Calculated properties

| crystal | symmetry | case | method | remark | result |
|---|---|---|---|---|---|
| InGaSe2 | C2/m | sheet, 2 layers | HSE06+D3 | - | ionization potential (IP) 6.09 eV |
| V3Cu2 | I4/mmm | (001) surface, 13.7 Å film | PET-OMat-S (machine-learned potential) | - | E_surf 1.93 J/m² |
| Ni4Zn | I4/m | (110) surface, 11.7 Å film | DFT-HSE06 | doubtful: the cells may be in different spin or electronic states, so their differences needn't come from the stated change | total magnetic moment per atom 0.60 μ_B/atom |
| Ir₇Rh₂(11-20) | P-31m, trigonal | 4.7 Å film | DFT-HSE06 | - | calculated VBM–CBM gap 0.00 eV |